1. Pd2Ta (space group Immm): DFT (r2SCAN) (remark: not checked against measurements) open-sheet share of the Fermi surface area 100 %
2. two-Si-backed N dangling-bond trap near Si3N4 on polar-face GaN, 2.7 Å into the amorphous Si3N4 from interface 1, the Ga face, (0001), of GaN against Si3N4, total charge 0, reaction: N-H + H′2 → N-H′ + HH′: HISS (remark: one path at one site in one model; the bonds that change differ from those named; an end point may not be fully relaxed; more than one step, with one saddle converged; not checked against measurements) relative energy of the transition structure (zero: neutral passivated defect alone + gaseous H2) 2.33 eV
3. clean Mo(110) surface, reaction MoO2Cl2 → MoO2Cl* + Cl* at a full inhibitor layer of butyl(dimethylamino)dimethylsilane (bound by SiMe2(nBu)(NMe2) → SiC8H20N* + ½ H2; 2.0 per nm²), 1.54 nm² cell, gas at 10 Pa: transition-state theory on r2SCAN+rVV10 (remark: not checked against measurements; an upper limit; the adsorbed precursor is ionized, so this holds only at about one per cell; the inhibitors move aside, over an unknown barrier; with estimated vibrations) log10 of the site-normalised net rate (s⁻¹) at 250 °C, parallel reactions not considered 4.2, log10 of the site-normalised net rate (s⁻¹) at 400 °C, parallel reactions not considered 4.2, log10 of the site-normalised net rate (s⁻¹) at 550 °C, parallel reactions not considered 4.1
4. alpha-Al2O3 (space group R-3c), N on O's site next to a vacancy of Al, charge +4, C1 symmetry, local vibrational mode: the 3rd highest of 3, mainly a stretch of O-N: DFT (r2SCAN) normalized kinetic energy distribution (KED) weight in the mode for a neighboring O atom 1.33 Å away from the defect's N 0.35, normalized kinetic energy distribution (KED) weight in the mode for a neighboring O atom 1.20 Å away from the defect's N 0.22, normalized kinetic energy distribution (KED) weight in the mode for a neighboring O atom 1.28 Å away from the defect's N 0.22, proportion of the vibrational mode's kinetic energy localised on the nitrogen of the defect 0.15
5. gas-phase abstraction pathway from WCl5 + CH3 to WCl4 + CH3Cl: ωB97X-D3(BJ) molar reaction entropy ΔrS at T = 298 K and p = 1 bar 12.3 J/(mol K), ΔZPE of reaction 17.1 kJ/mol
6. gaseous PCl: PBE0-D3(BJ) permanent electric dipole moment 0.46 D, highest occupied molecular orbital eigenvalue, ε_HOMO -6.90 eV, theoretical ε_LUMO − ε_HOMO 4.03 eV, zero-point energy (ZPE) 3.3 kJ/mol, standard molar entropy S°_m(298 K) 237 J/(mol K), strongest infrared absorption peak, harmonic wavenumber 557 1/cm
7. gaseous CrH, name: chromium monohydride: PBE0-D3(BJ)//ωB97X-D3(BJ) (remark: not checked against measurements) vertical ionization potential 7.77 eV, adiabatic ionization energy 7.75 eV, vertical electron affinity EA_v 0.35 eV
8. amorphous form of InGaZnO4, Zn atom (bonded to 4 O at 1.89 to 2.05 Å), defect-free, quenched sample 3: DFT (r2SCAN) (remark: such values missed their lab check; a learned potential made the glass) ⁶⁷Zn quadrupolar coupling constant C_Q 17.8 MHz, η (EFG) 0.56
9. a single Cu adatom on Cu(100) under 3% of biaxial tension: transition-state theory on PBEsol with r2SCAN+rVV10's prefactor (remark: not checked against measurements) hop frequency per pathway in the easiest direction at 25 °C 7.2 s⁻¹, hop frequency per pathway in the easiest direction at 100 °C 1600 s⁻¹, hop frequency per pathway in the easiest direction at 250 °C 800000 s⁻¹, hop frequency per pathway in the easiest direction at 400 °C 2.5e+07 s⁻¹
10. α-cristobalite SiO2(101) with 4.9 single silanols per nm², Sn atom (in C6H18N3Sn; bonded to 3 N, and to O of the surface) of the adsorbed product of the step O-H* + Sn(NMe2)4 → O-Sn(NMe2)3* + HNMe2, coverage 0.61 per nm²: r2SCAN+rVV10 (remark: the product may have lower forms) smallest bond length d(Sn–N) 2.02 Å, longest Sn–N bond length 2.08 Å, length of the Sn-O bond to the substrate 1.95 Å, height h above the top non-H atom of the adsorbate-free slab 1.7 Å
11. clean Co(0001) surface, Mo atom (bonded to 6 F) of intact adsorbed MoF6, coverage 1.19 per nm²: PBEsol ΔSCF on r2SCAN+rVV10 geometries (remark: not checked against measurements; at best metastable, as a reacted form is lower; about the mean of a spin-split line; less sure for a transition metal in a compound) Mo 3d5/2 binding energy shift relative to Mo bonded to 6 F in gas-phase MoF6, with the work function of the adsorbate-free surface added -7.73 eV
12. gas-phase dissociative electron attachment e⁻ + Hf(NEt2)3 → Hf(NEt2)2⁻ + NEt2: ωB97M-V//ωB97X-D3(BJ) (remark: not checked against measurements) thermodynamic threshold (T = 0 K) 3.80 eV
13. Si-doped tetragonal ZrO2 (P42/nmc, 12.5% cation substitution) with dopants sequentially filling adjacent cation planes perpendicular to the a axis of the polar phase, stress-free, Zr28Si4O64 cell: hybrid DFT (HSE06) (remark: not checked against measurements; the tetragonal cell is distorted, and is tetragonal only on average) mean optical dielectric constant 4.49
14. Mo on S's site in free-standing monolayer 2H-MoS2: dielectric-dependent range-separated hybrid r2SCAN charge state with the lowest formation energy at midgap EF 0.00 e, largest stable q (signed) 1 e, lowest thermodynamically stable charge state -1 e
15. Mo(NH)(CO)* → Mo(CO)* + NH* on the Mo/N-terminated β-Mo2N(001) surface: rev-vdW-DF2 (remark: this method puts whole depositions too far uphill) reaction energy with each species adsorbed separately 0.44 eV
16. Ti at the Σ3 symmetric tilt boundary with (111) boundary plane and [1-10] tilt axis in fcc Rh, one solute atom per 0.75 nm²: RPBE (remark: only its sign in r2SCAN was checked against measurements) Rice-Wang ΔW_sep per solute, most favorable free-surface site on either side of the fracture (< 0 embrittling) -0.31 eV